r²SCAN + harmonic transition-state theory run on an As dangling bond (backed by three Ga) near the interface of HfO2 on GaAs(110), 1.2 Å into the GaAs from interface 2, the lower (110) face of GaAs against HfO2, total charge 0, reaction: As• + NH3 → As-NH2 + H (remark: one path at one site in one model; the released atom ends up bonded, not free; more than one step, with one saddle converged; only H's modes are counted, with one too many at the saddle; no tunnelling; not checked against measurements) finished: k_f,H/k_f,D at 125 °C = 3.0, k_f,H/k_f,D at 400 °C = 1.7, reverse-rate isotope ratio, H over D, at T = 125 °C = 0.9, reverse-rate isotope ratio, H over D, at T = 400 °C = 0.9